First-principles data

Within r2SCAN meta-GGA, Rb2LiPS4 (space group Fddd) is found to have a total magnetic moment per atom of 0.00 μB/atom.
Within r2SCAN meta-GGA, SrPt2B (space group P6_222) is found to have a total magnetic moment per atom of 0.00 μB/atom.
Within r2SCAN meta-GGA, Na2H4Te2O7 (space group P-1) is found to have a total magnetic moment per atom of 0.00 μB/atom.
β-MgMoO4 (space group C2/m) was studied in r2SCAN+U, where its total magnetic moment per atom equals 0.00 μB/atom.
Within r2SCAN meta-GGA, Nd6SbO12 (space group R-3) (remark: 4f moments left out) is found to have a total magnetic moment per atom of 0.05 μB/atom.
cubic Laves phase LaOs2 was studied in r2SCAN meta-GGA, where its total magnetic moment per atom equals 0.00 μB/atom.
Within r2SCAN meta-GGA, Pr2SiP (space group Cmcm) (remark: 4f moments left out) is found to have a total magnetic moment per atom of 0.00 μB/atom.
ScFeAl (space group Amm2) was studied in r2SCAN meta-GGA, where its total magnetic moment per atom equals 0.56 μB/atom.
Within r2SCAN meta-GGA, AuGaO2 (space group P6_3/mmc) is found to have a total magnetic moment per atom of 0.00 μB/atom.
BaMgSbF (space group P4/nmm) was studied in r2SCAN meta-GGA, where its total magnetic moment per atom equals 0.00 μB/atom.
Within r2SCAN meta-GGA, MgGaO(PO4) (space group C2/c) is found to have a total magnetic moment per atom of 0.00 μB/atom.
Within r2SCAN meta-GGA, SrPd2Zn3 (space group P6/mmm) is found to have a total magnetic moment per atom of 0.00 μB/atom.
Fe2NiB (space group Pnma) was studied in r2SCAN meta-GGA, where its total magnetic moment per atom equals 1.30 μB/atom.
BiSc2O2 (space group I4/mmm) was studied in r2SCAN meta-GGA, where its total magnetic moment per atom equals 0.00 μB/atom.
Within r2SCAN meta-GGA, Co2GaSn (space group Fm-3m) is found to have a total magnetic moment per atom of 0.38 μB/atom.
Within r2SCAN+rVV10, NbNiAs (space group Pnma) is found to have a total magnetic moment per atom of 0.00 μB/atom.